α-Al2O3, hafnium replacing aluminum next to silicon replacing aluminum by HSE (remark: Hf_Al–Si_Al(-4) can rearrange into a lower defect; some electrons of Hf_Al–Si_Al(-4) may be the host's own; some electrons of Si_Al(-3) may be the host's own) → binding energy (positive if they attract) (Hf_Al(-1) + Si_Al(-3) → Hf_Al–Si_Al(-4)) 2.20 eV
monoclinic HfO2, indium replacing hafnium next to indium replacing hafnium by PBE0 → binding energy (positive if they attract) (In_Hf(0) + In_Hf(0) → In_Hf–In_Hf(0)) 1.29 eV, binding energy (positive if they attract) (In_Hf(-1) + In_Hf(-1) → In_Hf–In_Hf(-2)) -0.17 eV
AlN, boron replacing aluminum next to lithium replacing aluminum by PBE0 (remark: the host may rearrange around B_Al–Li_Al(+2)) → binding energy (positive if they attract) (B_Al(+1) + Li_Al(+1) → B_Al–Li_Al(+2)) 0.51 eV
monoclinic ZrO2, calcium replacing zirconium next to silicon replacing zirconium by HSE (remark: some electrons of Ca_Zr–Si_Zr(-3) may be the host's own) → binding energy (positive if they attract) (Ca_Zr(-2) + Si_Zr(-1) → Ca_Zr–Si_Zr(-3)) 0.18 eV
GaN, oxygen replacing nitrogen next to oxygen replacing nitrogen by HSE → binding energy (positive if they attract) (Fermi level at the valence band's top) -0.46 eV, binding energy (positive if they attract) (Fermi level at mid-gap) -0.46 eV, binding energy (positive if they attract) (Fermi level at the conduction band's bottom) -0.28 eV, binding energy (positive if they attract) (between neutral defects) -0.28 eV
alpha-quartz SiO2, carbon replacing oxygen next to interstitial fluorine by r²SCAN (remark: C_O–F_i(-3) can rearrange into a lower defect; C_O–F_i(-3) may not be converged; C_O–F_i can rearrange into a lower defect; F_i can rearrange into a lower defect) → binding energy (positive if they attract) (C_O(-2) + F_i(-1) → C_O–F_i(-3)) -0.88 eV
cubic C (Fd-3m, #227), substitutional beryllium atom next to a substitutional tin atom by r²SCAN → binding energy (positive if they attract) (Be_C(+1) + Sn_C(0) → Be_C–Sn_C(+1)) 5.77 eV, binding energy (positive if they attract) (Be_C(0) + Sn_C(0) → Be_C–Sn_C(0)) 5.43 eV, binding energy (positive if they attract) (Be_C(-1) + Sn_C(0) → Be_C–Sn_C(-1)) 1.79 eV, binding energy (positive if they attract) (Be_C(-2) + Sn_C(0) → Be_C–Sn_C(-2)) -1.18 eV
diamond cubic Si (Fd-3m), Te on Si's site next to Zn on Si's site by HSE → binding energy (positive if they attract) (Fermi level at the valence band's top) 1.45 eV, binding energy (positive if they attract) (Fermi level at mid-gap) 2.31 eV, binding energy (positive if they attract) (Fermi level at the conduction band's bottom) 1.82 eV, binding energy (positive if they attract) (between neutral defects) 3.17 eV
monoclinic ordered Hf0.5Zr0.5O2 (Pc, #7), nitrogen replacing oxygen next to an oxygen-site vacancy, ordered alloy structure by HSE (remark: a level of N_O–v_O may be missing) → binding energy (positive if they attract) (Fermi level at mid-gap) 0.67 eV, binding energy (positive if they attract) (between neutral defects) 2.38 eV
ZnO, copper replacing zinc next to sulfur replacing oxygen by PBE0 (remark: Cu_Zn–S_O can rearrange into a lower defect) → binding energy (positive if they attract) (Cu_Zn(+1) + S_O(0) → Cu_Zn–S_O(+1)) 0.54 eV, binding energy (positive if they attract) (Cu_Zn(0) + S_O(0) → Cu_Zn–S_O(0)) 0.23 eV
GaAs, nitrogen replacing arsenic next to tellurium replacing arsenic by r²SCAN → binding energy (positive if they attract) (N_As(0) + Te_As(+1) → N_As–Te_As(+1)) 0.07 eV
2H-MoS2, fluorine replacing sulfur next to a molybdenum-site vacancy by HSE (remark: v_Mo(-3) may not be converged) → binding energy (positive if they attract) (Fermi level at the conduction band's bottom) 2.13 eV
bixbyite In2O3 (Ia-3, #206), germanium replacing indium next to hafnium replacing indium by HSE → binding energy (positive if they attract) (Fermi level at the host's own trapped hole's level) -0.30 eV, binding energy (positive if they attract) (Fermi level at mid-gap) -0.30 eV, binding energy (positive if they attract) (Fermi level at the conduction band's bottom) -0.30 eV, binding energy (positive if they attract) (between neutral defects) -0.30 eV
4H-SiC, boron replacing silicon next to magnesium replacing silicon by HSE (remark: B_Si–Mg_Si can rearrange into a lower defect) → binding energy (positive if they attract) (B_Si(0) + Mg_Si(+1) → B_Si–Mg_Si(+1)) 0.74 eV, binding energy (positive if they attract) (B_Si(-1) + Mg_Si(+1) → B_Si–Mg_Si(0)) 0.72 eV, binding energy (positive if they attract) (B_Si(-1) + Mg_Si(0) → B_Si–Mg_Si(-1)) 0.38 eV, binding energy (positive if they attract) (B_Si(-1) + Mg_Si(-1) → B_Si–Mg_Si(-2)) 0.02 eV, binding energy (positive if they attract) (B_Si(-1) + Mg_Si(-2) → B_Si–Mg_Si(-3)) -0.91 eV
beta-Ga2O3 (C2/m), Cl on O's site next to Sn on Ga's site by HSE → binding energy (positive if they attract) (Cl_O(+1) + Sn_Ga(+1) → Cl_O–Sn_Ga(+2)) -0.87 eV
beta-Si3N4, carbon replacing nitrogen next to carbon replacing silicon by HSE → binding energy (positive if they attract) (Fermi level at the valence band's top) 0.69 eV, binding energy (positive if they attract) (Fermi level at mid-gap) 0.95 eV, binding energy (positive if they attract) (between neutral defects) 1.13 eV
zircon-type ZrSiO4, fluorine replacing oxygen next to lanthanum replacing zirconium by HSE → binding energy (positive if they attract) (Fermi level at the valence band's top) 0.20 eV, binding energy (positive if they attract) (Fermi level at mid-gap) 0.59 eV, binding energy (positive if they attract) (between neutral defects) 5.88 eV
cuprite Cu2O, chlorine replacing oxygen next to nitrogen replacing oxygen by r²SCAN (remark: Cl_O–N_O can rearrange into a lower defect) → binding energy (positive if they attract) (Cl_O(+1) + N_O(-1) → Cl_O–N_O(0)) 1.06 eV
zircon-type HfSiO4, hafnium-site vacancy next to an oxygen-site vacancy by HSE (remark: v_Hf(-4) may not be converged) → binding energy (positive if they attract) (v_Hf(-4) + v_O(+2) → v_Hf–v_O(-2)) 3.79 eV, binding energy (positive if they attract) (v_Hf(-4) + v_O(+1) → v_Hf–v_O(-3)) 2.65 eV
rhombohedral perovskite LaAlO3, calcium replacing lanthanum next to nitrogen replacing oxygen by PBE0 (remark: Ca_La–N_O(+5) may not be converged) → binding energy (positive if they attract) (Ca_La(+1) + N_O(+4) → Ca_La–N_O(+5)) 2.17 eV
monoclinic InGaZnO4 (P2/m, #10), aluminum replacing gallium next to an oxygen-site vacancy, ordered alloy structure by HSE → binding energy (positive if they attract) (Fermi level at the valence band's top) 0.10 eV, binding energy (positive if they attract) (Fermi level at mid-gap) 0.10 eV, binding energy (positive if they attract) (Fermi level at the conduction band's bottom) 0.07 eV, binding energy (positive if they attract) (between neutral defects) 0.07 eV
cubic Sc2O3 (Ia-3), Si on Sc's site next to a vacancy of Sc by r²SCAN (remark: the host may rearrange around Si_Sc–v_Sc(+3); the host may rearrange around v_Sc(+2); a lower state of v_Sc(+2) may be missing) → binding energy (positive if they attract) (Si_Sc(+1) + v_Sc(+2) → Si_Sc–v_Sc(+3)) 0.83 eV
InP, selenium replacing phosphorus next to selenium replacing phosphorus by HSE → binding energy (positive if they attract) (Se_P(+1) + Se_P(+1) → Se_P–Se_P(+2)) -0.28 eV
2H-WSe2 (P63/mmc, #194), interstitial hydrogen next to interstitial hydrogen by r²SCAN → binding energy (positive if they attract) (H_i(+1) + H_i(+1) → H_i–H_i(+2)) -0.34 eV, binding energy (positive if they attract) (H_i(0) + H_i(0) → H_i–H_i(0)) 1.77 eV
CuAu-I ordered In0.5Ga0.5As, silicon replacing gallium next to tin replacing indium, ordered alloy structure by r²SCAN → binding energy (positive if they attract) (Si_Ga(+1) + Sn_In(+1) → Si_Ga–Sn_In(+2)) -0.26 eV